Calculated properties

Q: What does LAK on r2SCAN geometries give for substitutionally Hf-doped Zn2SnO4 (P4122) (6.25% of Zn sites, 1.5×10²¹ cm⁻³) (periodically repeated neutral dopants, site with 6 O neighbors and point symmetry 2, r2SCAN lattice constants of the pristine host, no SOC) (remark: not checked against measurements; another form is close in energy, and other methods may prefer it)?
A: The mean energy of the Hf d level in the conduction band (above the valence band edge) is 5.60 eV, the bottom of the Hf d level in the conduction band (above the valence band edge) is 4.92 eV, the top of the Hf d level in the conduction band (above the valence band edge) is 6.29 eV, the filling of the Hf d level in the conduction band is 0.0 % and the share on Hf of the Hf d level in the conduction band is 42 %.